formula, symmetry, theory, remark, highest phonon wavenumber at q = 0 (without LO–TO splitting) [cm⁻¹]
tetragonal Be2 Cu1 Ga1 Te4, "I-42m, no. 121", hybrid DFT (HSE06), without LO-TO splitting, 474
Tl2HgSiSe4, I-42m, r2SCAN+rVV10, without LO-TO splitting, 395